DFT results

formula	symmetry	system	measured	theory	remark	result
orthorhombic SnInAg6	Pmm2	-	-	DFT (PBE)	-	lattice constant a 3.053 angstrom; b 9.578 angstrom; unit cell dimension c 5.419 angstrom
hcp Ni	P63/mmc	(0001) surface, 16.1 Å film	-	DFT (LDA)	-	density of states within about 0.2 eV of the Fermi energy 1.974 states/eV per atom; spin polarisation near the Fermi level -81.74 %; maximum atom-resolved spin moment 0.637 μ_B
orthorhombic Cd5S4Se(100) surface	Imm2	4.2 Å film	-	DFT (PBEsol)	-	mean nearest-neighbor separation 2.462 angstrom; film thickness t from the outermost nuclear positions 3.022 angstrom; shortest interatomic distance d_min 2.448 angstrom
orthorhombic Al2Ga5InP6Sb2	Fmm2	-	-	GFN1-xTB (tight binding)	-	bulk modulus B 68 GPa
monoclinic AlGaInSb2As	C2	-	-	MACE-MPA-0 (machine-learned potential)	-	VRH shear modulus G 23.52 GPa; modulus of elasticity (Hill average) 60.82 GPa; highest phonon frequency at q = 0 for the cell used in the calculation 305.1 cm-1; formation energy referenced to the Imm2 phases of InGaAlSb3 and InGaAlAs3 18.06 meV/atom; Poisson's ratio (Hill) 0.293; empirical-model Hv 3.551 GPa
orthorhombic Al2Mg3S6	Pnnm	-	-	PET-MAD-S 1.6 (machine-learned potential)	-	volume per atom 20 Å3/atom
rock-salt GeC	-	-	-	DFT (PBEsol)	-	calculated bandgap energy 0.0 eV
monoclinic AlGa3S6	Cm	-	-	hybrid DFT (HSE06)	-	calculated lowest direct bandgap 2.197 eV
tetragonal Co2B(101) surface	I4/mcm	4.8 Å film	-	DFT (PBEsol)	-	density of states within about 0.2 eV of the Fermi energy 1.231 states/eV per atom; spin polarisation near the Fermi level -67.78 %; maximum atom-resolved spin moment 1.137 μ_B
GeSiO4	P21	-	-	DFT (PBEsol)	-	volume per atom 15 Å3/atom
B2 PdCu	Pm-3m	(110) surface, 12.8 Å film	-	DFT (r2SCAN)	doubtful: it includes the strain energy of another functional's geometry	surface energy σ 1.6 J/m^2
CrOCl	-	two-dimensional structure	-	DFT (PBEsol)	-	ionization potential (IP) 5.5 eV
trigonal MoTiSeTe3	P3m1	niobium substituting for molybdenum, 1 in 4	-	DFT (LDA)	doubtful: it includes the strain energy of another functional's geometry	substitutional energy -0.4 eV
trigonal NbV2C3	P-3m1	-	-	DFT (r2SCAN)	-	density of states within about 0.4 eV of the Fermi energy 0.500 states/eV per atom
Td-WSe2	Pmn21	-	-	PBE+D3(BJ)	-	calculated energy of the lowest unoccupied state relative to the highest occupied state 0.000 eV
SnTaS4	-	two-dimensional structure	-	WC	-	E_vac − E_F 5.5 eV
monoclinic VHfO4(100) surface	P21	9.6 Å film	-	DFT (PBEsol)	-	magnetization M 0.2 μB per atom
hexagonal NbSe2	P63/mmc	two-dimensional structure, 3 layers	-	PBE+D3(BJ)	-	mean nearest-neighbor separation 2.594 angstrom; height difference Δz between the highest and lowest atoms 16.03 angstrom; average layer spacing d_avg 6.329 angstrom
tetragonal NbTiO4	I-4m2	-	-	DFT (PBE)	-	magnetization M 0.1 μB per atom
Zr2GeSiO8	I-4	neutral Ge-on-Zr antisite (site 2 of 2), 24-atom cell, from the pure elements	-	MS2	doubtful: it includes the strain energy of another functional's geometry	formation energy 8.7 eV
KBiF6	P42/mcm	-	-	DFT (PBEsol)	-	lattice constant a 5.406 angstrom; unit cell dimension c 9.768 angstrom
monoclinic SiC	C2/m	-	SiC (6H, P63mc): band gap = 3.0 eV (298 K)	hybrid DFT (HSE06)	-	calculated bandgap energy 1.2 eV
trigonal AlGa3N4	P3m1	neutral gallium interstitial, 32-atom cell	Al0.25Ga0.75N (alloy): optical gap = 4.2 eV (film, nanostructure, 10 K, approximate absorption edge, waveguide layer in GaN quantum dot heterostructure, photoluminescence excitation)	DFT (r2SCAN)	-	calculated largest energy gap near the Fermi level 1.292 eV; calculated energy of the lowest unoccupied state relative to the highest occupied state 0.000 eV
zinc-blende GaAs	F-43m	(110) surface, 22.4 Å film	ionisation energy = 5.4 eV (single crystal, (110) face, cleaved surface, photoelectric yield spectra)	DFT (PBEsol)	-	ionization potential (IP) 4.9 eV